First-principles data

| compound | space group | case | method | remark | result |
|---|---|---|---|---|---|
| platinum diantimonide (PtSb2) | No. 225 | - | r2SCAN | doubtful | average vF 6.762 10⁵ m/s |
| Sr2CuAl intermetallic | No. 160 | - | PBEsol | doubtful | average vF 2.874 10⁵ m/s |
| TiCuAl2 intermetallic | No. 160 | - | OFR2 | doubtful | average vF 3.778 10⁵ m/s |
| Sn2AsTe | R-3m | - | r2SCAN | doubtful | average vF 7.070 10⁵ m/s |
| Li2In intermetallic | No. 139 | cell parameters taken from Mg2In | HSE06 | doubtful | average vF 9.139 10⁵ m/s |
| In3Ga intermetallic | No. 221 | - | r2SCAN | doubtful | average vF 11.40 10⁵ m/s |
| TiPtNiZn | I-4m2 | -0.75% uniaxial strain along [100] | MGGAC | - | average vF 1.698 10⁵ m/s |
| Sc2PtAg intermetallic | No. 123 | - | TM | - | average vF 5.222 10⁵ m/s |
| Mg3Al intermetallic | No. 221 | - | r2SCAN | doubtful | average vF 10.36 10⁵ m/s |
| LaScNiCu intermetallic | No. 38 | - | v2-sregTM | doubtful | average vF 2.955 10⁵ m/s |
| IrPt | Pmma | - | PBEsol | doubtful | average vF 3.119 10⁵ m/s |
| CaMgCu intermetallic | No. 107 | - | PBEsol | - | average vF 5.176 10⁵ m/s; modulus of rigidity (Hill average) 23.73 GPa; VRH Young's modulus 59.69 GPa; elastic stiffness coefficient c11 69.57 GPa; elastic stiffness coefficient c12 27.95 GPa; elastic stiffness coefficient c13 29.80 GPa |
| MgIn3 intermetallic | No. 221 | - | r2SCAN | doubtful | average vF 13.32 10⁵ m/s |
| Y2RuZn | P4/mmm | - | vdW-DF-cx | doubtful | average vF 4.682 10⁵ m/s |
| Ti2Rh | I4/mmm | -1.2% biaxial strain in the (001) plane | HISS | - | average vF 5.571 10⁵ m/s; elastic strain energy 4.450 meV atom⁻¹; mean in-plane stress σ∥ (positive = tensile) -4.152 GPa |
| BaYAu2 intermetallic | No. 123 | - | HSE12s+SOC | - | average vF 4.671 10⁵ m/s |